Formula & Symmetry & System & Method & Remark & Result \\
\hline
(Al$_{x}$As$_{1-x}$)$_{2}$O$_{3}$ (x = 0.9375) & No. 167 & random-alloy phase & DFT-r2SCAN & The semilocal gap was 0.10 eV narrower at other k-points than at the end members' valleys, so the gap is too wide by about that & average Al–O bond length 1.92 Å; average As–O bond length 2.09 Å \\
Ni$_{x}$Zn$_{1-x}$TiO$_{3}$ (x = 0.125) & No. 148 & random-alloy phase & r2SCAN+U & - & average Ni–O bond length 2.09 Å; average Zn–O bond length 2.12 Å \\
Au$_{x}$Pt$_{1-x}$Al$_{2}$ (x = 0.476) & No. 225 & random-alloy phase & DFT-r2SCAN & - & average Au–Al bond length 2.61 Å; average Pt–Al bond length 2.55 Å \\
Hf$_{x}$Zr$_{1-x}$S$_{2}$ (x = 0.371) & No. 164 & random-alloy phase & r2SCAN+rVV10 & - & average Hf–S bond length 2.54 Å; average Zr–S bond length 2.56 Å \\
Zr$_{3}$Ge$_{0.75}$As$_{0.25}$ & No. 86 & random-alloy phase & DFT-r2SCAN & - & average Zr–Ge bond length 2.84 Å; average Zr–As bond length 2.84 Å \\
Co$_{2}$Fe$_{0.5}$Zr$_{0.5}$Al & No. 225 & random-alloy phase & DFT-r2SCAN & - & average Co–Fe bond length 2.49 Å; average Co–Zr bond length 2.59 Å \\
As$_{2}$Te$_{1.111}$Se$_{1.889}$ & No. 12 & random-alloy phase & r2SCAN+rVV10 & - & average As–Te bond length 2.80 Å; average As–Se bond length 2.63 Å \\
Cd0.25Mn0.75Se & F-43m & random alloy & r2SCAN+rVV10 & - & average Cd–Se bond length 2.63 Å; average Mn–Se bond length 2.52 Å \\
Fe$_{x}$Mn$_{1-x}$Al$_{6}$ (x = 0.25) & No. 63 & random-alloy phase & DFT-r2SCAN & - & average Fe–Al bond length 2.53 Å; average Mn–Al bond length 2.54 Å \\
Sn$_{x}$Hf$_{1-x}$O$_{2}$ (x = 0.619) & No. 136 & random-alloy phase & DFT-r2SCAN & - & average Sn–O bond length 2.07 Å; average Hf–O bond length 2.09 Å \\
SnS$_{1-x}$Se$_{x}$ (x = 0.25) & No. 62 & random-alloy phase & r2SCAN+rVV10 & - & average Sn–S bond length 2.64 Å; average Sn–Se bond length 2.76 Å \\
Hf$_{x}$Ti$_{1-x}$N (x = 0.233) & No. 225 & random-alloy phase & DFT-r2SCAN & - & average Hf–N bond length 2.19 Å; average Ti–N bond length 2.15 Å \\
BaSi$_{x}$Ge$_{1-x}$O$_{3}$ (x = 0.375) & No. 19 & random-alloy phase & DFT-r2SCAN & - & average Si–O bond length 1.64 Å; average Ge–O bond length 1.76 Å \\
Bi0.5Sb0.5O2 & C2/c & random alloy & DFT-r2SCAN & - & average Bi–O bond length 2.16 Å; average Sb–O bond length 2.04 Å \\
CdSn(As$_{1-x}$P$_{x}$)$_{2}$ (x = 0.9) & No. 122 & random-alloy phase & r2SCAN+rVV10 & - & average Cd–As bond length 2.63 Å; average Cd–P bond length 2.57 Å; average Sn–As bond length 2.59 Å; average Sn–P bond length 2.52 Å \\
GaSb0.111P0.889 & F-43m & random alloy & r2SCAN+rVV10 & - & average Ga–Sb bond length 2.57 Å; average Ga–P bond length 2.36 Å \\
TiNi$_{x}$Cu$_{1-x}$Si (x = 0.25) & No. 62 & random-alloy phase & DFT-r2SCAN & - & average Ni–Si bond length 2.31 Å; average Cu–Si bond length 2.35 Å \\
GaTe$_{1-x}$S$_{x}$ (x = 0.114) & No. 194 & random-alloy phase & r2SCAN+rVV10 & - & average Ga–Te bond length 2.66 Å; average Ga–S bond length 2.38 Å \\
Zr1.875Rh1.125N4 & Pnma & random alloy & DFT-r2SCAN & - & average Zr–N bond length 2.22 Å; average Rh–N bond length 2.15 Å \\
CuAl(Te$_{1-x}$S$_{x}$)$_{2}$ (x = 0.75) & No. 122 & random-alloy phase & r2SCAN+rVV10 & - & average Cu–Te bond length 2.55 Å; average Cu–S bond length 2.32 Å; average Al–Te bond length 2.57 Å; average Al–S bond length 2.28 Å \\
Sr$_{2}$V$_{0.5}$Sn$_{0.5}$O$_{4}$ & No. 139 & random-alloy phase & r2SCAN+U & - & average V–O bond length 1.94 Å; average Sn–O bond length 2.04 Å \\
Al3RuC3 & R-3m & random alloy & DFT-r2SCAN & - & average Al–C bond length 2.06 Å; average Ru–C bond length 2.12 Å \\
Ta$_{1-x}$Au$_{x}$ (x = 0.25) & No. 229 & random-alloy phase & DFT-r2SCAN & - & average first-neighbour Ta–Ta interatomic distance 2.84 Å; average Ta–Au bond length 2.85 Å; average first-neighbour Au–Au interatomic distance 2.88 Å \\
Cu$_{2}$SiSe$_{1.125}$S$_{1.875}$ & No. 9 & random-alloy phase & DFT-r2SCAN & - & average Cu–Se bond length 2.41 Å; average Cu–S bond length 2.29 Å; average Si–Se bond length 2.30 Å; average Si–S bond length 2.18 Å \\
Pd0.5Ni0.5Te2 & P-3m1 & random alloy & r2SCAN+rVV10 & - & average Pd–Te bond length 2.70 Å; average Ni–Te bond length 2.59 Å \\
Si(S$_{1-x}$Se$_{x}$)$_{2}$ (x = 0.75) & No. 72 & random-alloy phase & r2SCAN+rVV10 & - & average Si–S bond length 2.14 Å; average Si–Se bond length 2.28 Å \\
Ni$_{1-x}$Rh$_{x}$ (x = 0.254) & No. 225 & random-alloy phase & DFT-r2SCAN & - & average first-neighbour Ni–Ni interatomic distance 2.52 Å; average Ni–Rh bond length 2.55 Å; average first-neighbour Rh–Rh interatomic distance 2.61 Å \\
MgGe$_{x}$Si$_{1-x}$As$_{2}$ (x = 0.625) & No. 122 & random-alloy phase & DFT-r2SCAN & - & average Ge–As bond length 2.43 Å; average Si–As bond length 2.36 Å \\
CaV$_{x}$Zr$_{1-x}$O$_{3}$ (x = 0.75) & No. 62 & random-alloy phase & r2SCAN+U & - & average V–O bond length 1.95 Å; average Zr–O bond length 2.07 Å \\
Ni0.746Pt0.254 & Fm-3m & random alloy & DFT-r2SCAN & - & average first-neighbour Ni–Ni interatomic distance 2.54 Å; average Ni–Pt bond length 2.58 Å; average first-neighbour Pt–Pt interatomic distance 2.68 Å \\
Al0.883Ga0.117N & P63mc & random alloy & DFT-r2SCAN & - & average Al–N bond length 1.89 Å; average Ga–N bond length 1.94 Å \\
Cd$_{x}$Zn$_{1-x}$Se (x = 0.114) & No. 216 & random-alloy phase & r2SCAN+rVV10 & - & average Cd–Se bond length 2.61 Å; average Zn–Se bond length 2.45 Å \\